First-principles data

| Formula | Symmetry | System | Functional | Remark | Formation energy [eV] |
|---|---|---|---|---|---|
| monoclinic WSSe | Pm | neutral V_W (next to 2 S and 4 Se), 24-atom cell, from the pure elements | r²SCAN+D3(BJ) | - | 5.10 |
| Ni9Sn2Sb | I4/mmm | neutral Sn vacancy, 48-atom cell, from the pure elements | DFT (r2SCAN) | - | 2.87 |
| trigonal Ba3Hf2ZrO9 | P-3m1 | neutral V_Ba (site 1 of 2), 45-atom cell, from the pure elements | SevenNet-0 (machine-learned potential) | - | 7.65 |
| monoclinic ScInGaN3 | C2 | neutral In_Ga (site 2 of 2), 36-atom cell, from the pure elements | DFT (r2SCAN) | - | 0.53 |
| Ca2PtPdSn4 | Amm2 | neutral Pt vacancy, 32-atom cell, from the pure elements | hybrid DFT (HSE06) | doubtful: it includes the strain energy of another functional's geometry | 2.39 |
| trigonal NbCo3 | P3m1 | neutral V_Co (site 3 of 5), 36-atom cell, Co-rich | DFT-PBEsol | not the ground state | 1.70 |
| triclinic SnSi3 | P1 | neutral V_Si (site 2 of 6), 32-atom cell, Sn-rich | DFT-PBEsol | - | 1.74 |
| orthorhombic Cu2In | Cmcm | neutral O_i, 36-atom cell, Cu-rich | DFT (LDA) | doubtful: it includes the strain energy of another functional's geometry | -1.49 |